First-principles data

With PBEsol on HSE06 geometries, we obtain for a Zn–Zn defect pair (Zn(Ga)–Zn(Ga)) in β-Ga2O3 (C2/m) (charge -1, spin 1/2, on the Ga site with 4 O at a mean 1.84 Å and the Ga site with 4 O at a mean 1.84 Å, about Cs symmetry, nucleus: Zn with 4 O at 1.89 to 1.99 Å, part of the defect, 1.99 Å from the atom with the most spin, mean of 2 alike) a quadrupole coupling eQVzz/h of ⁶⁷Zn of 17.7 MHz and a net spin on the atom (in its Voronoi cell) of 0.020 electrons.